{"compound": "Ca3S4Sr", "space_group": "P4/mmm, no. 123", "system": "uniaxial strain ε = -1.5% along [110]", "method": "DFT (r2SCAN)", "average lateral strain [%]": 0.222}
{"compound": "Cu2GaO4Sc", "space_group": "P-3m1, no. 164", "method": "AM05", "average volume per atom [Å³/atom]": 11.8}
{"compound": "BiMoN3", "space_group": "Cmcm, no. 63", "system": "(001) in-plane biaxial strain of -3%", "method": "HISS", "average volume per atom [Å³/atom]": 13.7}
{"compound": "BiSbSnSr2", "space_group": "P21/m, no. 11", "method": "hybrid DFT (HSE06)", "remark": "doubtful: the gap is so narrow that the bands may be crossed or inverted", "computed minimum direct band gap [eV]": 0.371}
{"compound": "AsHg2I2", "space_group": "P-1, no. 2", "system": "under 8 GPa", "method": "rVV10", "average volume per atom [Å³/atom]": 27.7}
{"compound": "Au2InSb", "space_group": "R-3m, no. 166", "system": "uniaxial strain ε = +2.4% along [1-100]", "method": "DFT (PBEsol)", "density of states N(E) averaged over approximately E_F ± 0.2 eV [states/eV per atom]": 0.440, "mean Fermi speed [10⁵ m/s]": 10.77, "σ_uniaxial (tensile > 0) [GPa]": -0.669}
{"compound": "SbTe2Y3", "space_group": "P-3m1, no. 164", "system": "lattice parameters set to In3SbTe2 values", "method": "optB86b-vdW", "density of states N(E) averaged over approximately E_F ± 0.2 eV [states/eV per atom]": 0.511}
{"compound": "AgAuMgTi", "space_group": "F-43m, no. 216", "method": "DFT (PBEsol)", "average volume per atom [Å³/atom]": 16.8}
{"compound": "Hf3GeSn2", "space_group": "P3m1", "system": "on the lattice of Pb3GeSn2", "method": "DFT (r2SCAN)", "remark": "doubtful: a control may not isolate what it is meant to, or may not be quite as described", "density of states N(E) averaged over approximately E_F ± 0.2 eV [states/eV per atom]": 0.831}
{"compound": "GaLaY2", "space_group": "Pmm2, no. 25", "method": "MS-PBEl", "density of states N(E) averaged over approximately E_F ± 0.2 eV [states/eV per atom]": 1.324, "mean Fermi speed [10⁵ m/s]": 2.031}
{"compound": "Pb6PdPtSr2", "space_group": "Amm2, no. 38", "method": "hybrid DFT (HSE06)", "density of states N(E) averaged over approximately E_F ± 0.2 eV [states/eV per atom]": 0.333}
{"compound": "AlPRu2", "space_group": "P4/mmm, no. 123", "method": "HISS", "density of states N(E) averaged over approximately E_F ± 0.2 eV [states/eV per atom]": 0.122}
{"compound": "PbTiF6", "space_group": "Fm-3m", "system": "on the lattice of CaTiF6", "method": "hybrid DFT (HSE06)", "computed minimum direct band gap [eV]": 4.465}
{"compound": "LaTi2Ni", "space_group": "P4/mmm", "system": "on the lattice of LaSc2Ni", "method": "DFT (PBEsol)", "remark": "without LO-TO splitting", "highest phonon wavenumber at q = 0 (without LO–TO splitting) [cm-1]": 192}
{"compound": "AuCaRuSi2", "space_group": "I-4m2, no. 119", "method": "HISS", "bulk elastic modulus [GPa]": 138}
{"compound": "Lu3MoO6", "space_group": "R-3", "method": "DFT (r2SCAN)", "remark": "doubtful: the run may have ended in a false, metastable or unconverged electronic or spin state", "magnetization M [Bohr magnetons per atom]": 0.03}